MoMn2B4 (Immm), (112) surface, ending in B over MnB; DFT-r2SCAN; moment within spheres of topmost atoms (Mn) 2.91 μB
boron carbide (B13C2), dilute solid solution of niobium; DFT-r2SCAN (remark: it replaces C); heat of solution at saturation 0.28 eV; change of volume 4.5 Å³ per solute atom